First-principles data

[HSE06 on r2SCAN geometries] a-InGaZnO (In:Ga:Zn = 3:2:1), Ga atom (bonded to 4 O; 3.73 Å from the defect) at an O vacancy holding one H (charge +1; as H on metal; the missing O was bonded to 1 In, 1 Ga and 2 Zn; nearest metals Ga at 1.9 Å, Zn at 2.3 Å, In at 2.5 Å, Zn at 2.6 Å and Ga at 3.2 Å) (remark: such values missed their lab check; a learned potential made the glass; includes a lasting rearrangement of the glass): ⁷¹Ga NMR quadrupolar coupling parameter C_Q = -23.2 MHz
[r2SCAN-D4//ωB97X-D3(BJ)] entrance-channel complex of the gas-phase TaI₅ + CH₃SH → Ta(CH₃S)I₄ + HI protolysis, spin singlet (remark: not checked against measurements): enthalpy relative to the separated reactants at 298 K = -61.8 kJ/mol
[transition-state theory on r2SCAN+rVV10] HfAl₂O₅ in the amorphous state, reaction Hf-O + H2 → Hf-H + H-O of one molecule with one Hf-O bond, 2.07 Å bond (low-product choice), Hf attacked with 7 O neighbours, leaving O with 2 Al and 1 Hf neighbours at 103° and 104° to the bond (remark: not checked against measurements; a learned potential made the glass; may be several orders of magnitude too high; the search is unsure in glasses with a metal; rough, as the saddle's unstable mode wasn't resolved; the attacked bond doesn't fully break; a higher saddle may lie on the way; no tunnelling or back reaction): log10(k/s⁻¹) at 25 °C, with the molecule already next to the bond = -6.0, log10(r/s⁻¹) for the per-bond rate r at 25 °C and an equilibrium gas pressure of 1 bar = -22.7
[PBEsol on HSE06 geometries] wurtzite GaN, Ga-site Au, charge +1, spin 3/2, about C3v symmetry, nucleus: Ga with 4 N at 1.93 to 1.96 Å, 3.25 Å from the atom with the most spin, mean of 3 alike (remark: the isotropic part lacks core polarization): A_iso(⁶⁹Ga) = -11.6 MHz, anisotropic part (A∥ − a_iso)/2 of the ⁶⁹Ga hyperfine interaction = 1.11 MHz
[binary-encounter-Bethe (BEB) theory on G0W0 levels//ωB97X-D3(BJ)] gaseous Rh(PH3), name: (phosphine)rhodium (remark: not checked against measurements): total ionization cross section at an incident electron energy of 8 eV = 0.297 Å², total ionization cross section at an incident electron energy of 10 eV = 1.58 Å², total ionization cross section at an incident electron energy of 12 eV = 2.87 Å², total ionization cross section at an incident electron energy of 15 eV = 4.92 Å², total ionization cross section at an incident electron energy of 20 eV = 7.90 Å², total ionization cross section at an incident electron energy of 30 eV = 11.4 Å²
[HSE06 on r2SCAN geometries] rutile-phase GeO₂ (space group P42/mnm) with 6.25% of the Ge atoms replaced by Mo (2.2×10²¹ cm⁻³), neutral dopants arranged periodically, fixed undoped r2SCAN cell, without spin-orbit interaction (remark: not checked against measurements): centroid of the majority-spin Mo d resonance in the conduction band, measured from the valence band maximum = 4.16 eV, E_d,min − E_V for the majority-spin Mo d level in the conduction band = 4.15 eV, E_top − E_VBM of the majority-spin Mo d resonance in the conduction band = 4.19 eV, occupation of the Mo d level in the conduction band in the majority-spin channel = 0.0 %, Mo-projected weight of the spin-majority Mo d states in the conduction band = 79 %
[G0W0@ωB97X-D3(BJ)//ωB97X-D3(BJ)] gaseous AlMe2(CH2SiMe3), name: dimethyl(trimethylsilylmethyl)aluminium (remark: not checked against measurements): vertical ionization energy from occupied level 2 (counted from the HOMO, degenerate levels as one) = 10.0 eV, vertical ionization energy from occupied level 3 (counted from the HOMO, degenerate levels as one) = 10.8 eV, vertical ionization energy from occupied level 4 (counted from the HOMO, degenerate levels as one) = 11.4 eV, vertical ionization energy from occupied level 5 (counted from the HOMO, degenerate levels as one) = 12.8 eV, vertical ionization energy from occupied level 6 (counted from the HOMO, degenerate levels as one) = 13.5 eV, vertical ionization energy from occupied level 7 (counted from the HOMO, degenerate levels as one) = 13.7 eV
[RPBE//r2SCAN+rVV10] a-HfO₂ with 6.7 OH/nm², reaction O-H* + Ta(NtBu)(NEt2)3 → O-Ta(NtBu)(NEt2)2* + HNEt2 (first ligand exchange), surface cell area 1.19 nm² (remark: r2SCAN+rVV10 missed its lab check on barriers; a barrierless path may exist; crowded by its periodic images; one patch of a glass that a learned potential made; other bonds change too): reverse barrier height with respect to the products in their adsorbed state = 0.89 eV